Q: What does r2SCAN+rVV10 with HSE06 band edges give for Pm-3m HoTl(110) on Pnma La2TiO5(010) (remark: this method failed a lab check: a barrier's change between two metals on one substrate; 4f levels left out)?
A: The Schottky barrier to the conduction band is 0.742 eV and the Schottky barrier to the valence band is 4.35 eV.

Task: estimate the r2SCAN+rVV10 with HSE06 band edges result for Ta₂Se₃(101̄)/ZnPdF₆(011̄2) (remark: this method failed a lab check: a barrier's change between two metals on one substrate).
Answer: Schottky barrier to the conduction band 1.19 eV and Schottky barrier to the valence band 2.72 eV

Q: What does r2SCAN+rVV10 with HSE06 band edges give for the MoS₂ monolayer/Ir(100) interface (remark: this method failed a lab check: a barrier's change between two contacts, against spectra)?
A: The Schottky barrier to the conduction band is 0.855 eV and the Schottky barrier to the valence band is 1.22 eV.

Task: estimate the r2SCAN+rVV10 with HSE06 band edges result for the WSe₂ monolayer/Pt(100) interface (remark: this method failed a lab check: a barrier's change between two contacts, against spectra).
Answer: Schottky barrier to the conduction band 1.07 eV and Schottky barrier to the valence band 0.679 eV

Q: What does r2SCAN+rVV10 with HSE06 band edges give for Pm-3m YZn(110) on F-43m GaAs(110) (remark: this method failed a lab check: a barrier's change between two metals on one substrate)?
A: The Schottky barrier to the conduction band is 0.507 eV and the Schottky barrier to the valence band is 0.799 eV.

Q: What does r2SCAN with HSE06 band edges give for a RuO₂/GaAs(110) Schottky contact (remark: this method failed a lab check: a barrier's change between two contacts on one III–V crystal; this method failed a lab check: a barrier's change between two nitrides or other such compounds on Si or Ge)?
A: The Schottky barrier to the conduction band is 0.933 eV and the Schottky barrier to the valence band is 0.293 eV.
Experiment gives RuO2 on GaAs a Schottky barrier for electrons of 0.7 eV (n-type).

Task: estimate the r2SCAN with HSE06 band edges result for a W/Ga₂AsSb(110) Schottky contact (remark: this method failed a lab check: a barrier's change between two contacts on one III–V crystal; this method failed a lab check: a barrier's change between two nitrides or other such compounds on Si or Ge).
Answer: Schottky barrier to the conduction band 0.242 eV and Schottky barrier to the valence band 0.169 eV

Q: What does r2SCAN with HSE06 band edges give for a Gd₃Si₅/Ge(111) Schottky contact (remark: 4f levels left out)?
A: The Schottky barrier to the conduction band is 0.117 eV and the Schottky barrier to the valence band is 0.535 eV.

Q: What does r2SCAN with HSE06 band edges give for a Ru/InAs(110) Schottky contact (remark: this method failed a lab check: a barrier's change between two contacts on one III–V crystal; this method failed a lab check: a barrier's change between two nitrides or other such compounds on Si or Ge)?
A: The Schottky barrier to the conduction band is -0.631 eV and the Schottky barrier to the valence band is 0.881 eV.

Q: What does r2SCAN+rVV10 with HSE06 band edges give for the interface between Al(111) and KCl(110)?
A: The Schottky barrier to the conduction band is 2.32 eV.

Q: What does r2SCAN+rVV10 with HSE06 band edges give for Mg(0001)/hexagonal MoS₂(0001), lattice match 2 (remark: this method failed a lab check: a barrier's change between two metals on one substrate)?
A: The Schottky barrier to the conduction band is 0.548 eV and the Schottky barrier to the valence band is 0.898 eV.

Task: estimate the r2SCAN+rVV10 with HSE06 band edges result for the SnSe monolayer/HfN(100) interface (remark: the sheet didn't stay whole; this method failed a lab check: a barrier's change between two contacts, against spectra).
Answer: Schottky barrier to the conduction band 0.114 eV and Schottky barrier to the valence band 1.43 eV

Task: estimate the r2SCAN+rVV10 with HSE06 band edges result for Im-3m Fe(100) on F-43m CdTe(100) (remark: this method failed a lab check: a barrier's change between two metals on one substrate).
Answer: Schottky barrier to the conduction band 0.624 eV and Schottky barrier to the valence band 0.668 eV
In experiments on Fe on CdTe, the Schottky barrier for electrons is 0.68 eV (laterally homogeneous contact, extrapolated to ideality factor 1).

Task: estimate the r2SCAN+rVV10 with HSE06 band edges result for PtSi(011)/RbLaS₂(101̄4) (remark: this method failed a lab check: a barrier's change between two metals on one substrate).
Answer: Schottky barrier to the conduction band 0.703 eV and Schottky barrier to the valence band 2.72 eV

Q: What does r2SCAN+rVV10 with HSE06 band edges give for Fm-3m Ag(100) on P212121 As2O5(100), fit 2 (remark: this method failed a lab check: a barrier's change between two metals on one substrate)?
A: The Schottky barrier to the conduction band is 0.0296 eV and the Schottky barrier to the valence band is 3.76 eV.

Task: estimate the r2SCAN+rVV10 with HSE06 band edges result for K(110)/BaWO₄(112) (remark: this method failed a lab check: a barrier's change between two metals on one substrate).
Answer: Schottky barrier to the conduction band 0.416 eV and Schottky barrier to the valence band 5.80 eV